According to HSE06 hybrid DFT, Sn3Pb3SeSTe4 (Pm) (1 + 1 superlattice) has a mean distance from S to its 6 nearest neighbours of 3.052 Å and a mean distance from Se to its 6 nearest neighbours of 3.098 Å.